TaAl3 (tantalum trialuminide) [No. 123] | DFT-r2SCAN | formation energy per atom -0.12 eV atom⁻¹; vs measured: TaAl3 (I4/mmm): formation enthalpy -26.1 kcal/mol (298 K)
HgS (mercury sulfide) [No. 194] | DFT-PBEsol | formation energy per atom 0.03 eV atom⁻¹; vs measured: HgS (α (cinnabar), P3121): formation enthalpy -58.2 kJ/mol (298 K)
Ge1 Pd1 Si1 [No. 119] | DFT-r2SCAN | formation energy per atom 0.11 eV atom⁻¹
C2 Mo1 V1 [No. 166] | PET-MAD-S 1.6 (machine-learned potential) | formation energy per atom -0.24 eV atom⁻¹
Ge2 Ru1 W1 [No. 225] | PET-OMAD-S (machine-learned potential) | formation energy per atom 0.08 eV atom⁻¹
ordered In0.25Ga0.75P [No. 115] | LAK | formation energy per atom -0.53 eV atom⁻¹
Al1 N2 Ti1 [No. 129] | SCAN (remark: doubtful: it includes the strain energy of another functional's geometry) | formation energy per atom -1.71 eV atom⁻¹
Ga1 H1 Si1 Sr1 [No. 156] | DFT-PBE | formation energy per atom -0.41 eV atom⁻¹
AlWCO [P3m1] | DFT-PBE | formation energy per atom -0.68 eV atom⁻¹
Mg1 Se2 Te1 Zn2 [No. 156] | DFT-PBE | formation energy per atom -0.78 eV atom⁻¹
Ag1 Cu1 Ir1 Ru1 [No. 99] | DFT-PBE | formation energy per atom 0.15 eV atom⁻¹
HfZrNb2N4 [Cmmm] | PET-OMat-S (machine-learned potential) | formation energy per atom -1.37 eV atom⁻¹
Pb3 S4 Sc1 [No. 221] | DFT-PBEsol | formation energy per atom -0.73 eV atom⁻¹
Cd2HgSe3 [I-4m2] | DFT-PBEsol | formation energy per atom -0.44 eV atom⁻¹
Al1 Cu1 Ni1 [No. 156] | PET-OMat-S (machine-learned potential) | formation energy per atom -0.15 eV atom⁻¹
Ta2WCN2 [P3m1] | DFT-PBE | formation energy per atom -0.77 eV atom⁻¹